AlPt5P (space group P4/mmm) was studied in mBEEF, where its electronic DOS in a window of about ±0.4 eV centered on the Fermi energy equals 0.186 states/eV per atom.

Within HSE06, the (11-20) surface of VMoMnFeAl (space group R3m) (6.1 Å film) is found to have a work function φ of 4.78 eV.